DFT results

When the Ag-Ru-Rh-Co compound AgRuRh2Co2 (No. 25) (periodic 1/1 multilayer) is calculated with PET-OMat-S (machine-learned potential), the energy of formation is 0.25 eV/atom.
We ran PBEsol on La2NiCuAs2 (P-6m2) and found that its energy of formation is -1.02 eV/atom.